Calculated properties

r2SCAN+U gives Na4Ni7(PO4)6 (Cm) an energy of formation of -2.13 eV per atom.

r2SCAN meta-GGA gives As₃CuLa₂Pd₄ (P-4m2) an energy of formation of -0.93 eV per atom.

r2SCAN meta-GGA predicts that In₂LiRh (Fm-3m) has an energy of formation of -0.50 eV per atom.

r2SCAN meta-GGA predicts that CuIO₆Sr₂ (I4/m) has an energy of formation of -1.67 eV per atom.

r2SCAN meta-GGA gives MgPRu (P-62m) an energy of formation of -0.65 eV per atom.

r2SCAN meta-GGA gives Ga₂Ni₃Te₂ (R-3m) an energy of formation of -0.05 eV per atom.

r2SCAN+rVV10 gives ordered Ba₂.₅Sr₀.₅Bi₂ (C2/m) an energy of formation of -1.09 eV per atom.

r2SCAN+rVV10 gives C₁₆H₁₆N₄O₆S₂ (P-1) an energy of formation of -0.31 eV per atom.

r2SCAN+U gives Ag₃Cl₈U (C222) an energy of formation of -1.21 eV per atom.

r2SCAN meta-GGA predicts that Ca5Mg4Ag (P4/mmm) has an energy of formation of -0.11 eV per atom.

r2SCAN meta-GGA gives Rb2Ti4H3F21 (P-1) an energy of formation of -3.23 eV per atom.

r2SCAN meta-GGA gives Mg4Pd4Pt5 (I4/m) an energy of formation of -0.60 eV per atom.

r2SCAN+rVV10 gives Tl2SrGeI6 (R3) an energy of formation of -0.90 eV per atom.

r2SCAN meta-GGA gives Co₅FeIn₄ (P4/mmm) an energy of formation of 0.12 eV per atom.

r2SCAN+U gives NiSbAsO6 (P-31c) an energy of formation of -1.45 eV per atom.

r2SCAN+U gives CuF₆LiSc (P4₂nm) an energy of formation of -3.22 eV per atom.

r2SCAN meta-GGA gives RuSn₃Y (I4mm) an energy of formation of -0.32 eV per atom.

r2SCAN+rVV10 predicts that Ba2Rh (C2/m) has an energy of formation of -0.17 eV per atom.

r2SCAN meta-GGA predicts that HO₅PrS (P2₁/c) has an energy of formation of -2.27 eV per atom.

r2SCAN meta-GGA gives Mo3Al4Ge2 (C2) an energy of formation of -0.25 eV per atom.

r2SCAN meta-GGA predicts that Fe₄ZnZr₅ (P4/mmm) has an energy of formation of -0.09 eV per atom.

r2SCAN+U predicts that Ni₂O₈SrV₂ (I4₁cd) has an energy of formation of -2.29 eV per atom.

r2SCAN meta-GGA predicts that Al₂Pd₈Zr (C2/m) has an energy of formation of -0.71 eV per atom.

r2SCAN meta-GGA gives BCoMn (Fmmm) an energy of formation of -0.22 eV per atom.